Calculated properties

Crystal, Space group, Theory, Remark, Mixing enthalpy with respect to Fm-3m Sc2PdZn and Fm-3m Mg2PdZn [meV atom⁻¹]
MgScPdZn intermetallic, Imm2, HISS, doubtful: it includes the strain energy of another functional's geometry, -12.82